Simulation summary

Task: estimate the r²SCAN result for Ta2Se3 (P21/m, no. 11).
Answer: shortest Ta–Se bond length 2.51 Å

Q: What does r²SCAN give for PdP3O9 (P-1, no. 2)?
A: The shortest P–O bond length is 1.48 Å and the shortest Pd–O bond length is 2.00 Å.

Q: What does r²SCAN give for CoSn (P6/mmm)?
A: The shortest Co–Sn bond length is 2.63 Å.

Task: estimate the r²SCAN result for CaLiN (Pnma, no. 62).
Answer: shortest Li–N bond length 2.07 Å and shortest Ca–N bond length 2.43 Å

Task: estimate the r2SCAN+rVV10 result for TlKO (C2/m, no. 12).
Answer: shortest Tl–O bond length 2.33 Å and shortest K–O bond length 2.65 Å

Q: What does r2SCAN+rVV10 give for o-SiP?
A: The shortest Si–P bond length is 2.26 Å.

Q: What does r²SCAN give for La3SiN4F (Pnma, no. 62)?
A: The shortest Si–N bond length is 1.73 Å, the shortest La–N bond length is 2.39 Å and the shortest La–F bond length is 2.64 Å.

Q: What does r²SCAN give for Han purple (CuBaSi2O6) (I4/mmm, no. 139)?
A: The shortest Si–O bond length is 1.61 Å, the shortest Cu–O bond length is 1.93 Å and the shortest Ba–O bond length is 2.92 Å.

Q: What does r²SCAN give for PbYb (P4/mmm, no. 123)?
A: The shortest Yb–Pb bond length is 3.36 Å.

Task: estimate the r²SCAN result for C15 Co2Y.
Answer: shortest Co–Co distance 2.54 Å and shortest Y–Co bond length 2.97 Å

Task: estimate the r²SCAN result for Sr2TiO(PO4)2 (Cc).
Answer: shortest P–O bond length 1.51 Å, shortest Ti–O bond length 1.75 Å and shortest Sr–O bond length 2.52 Å

Task: estimate the r²SCAN result for hcp Co.
Answer: shortest Co–Co distance 2.46 Å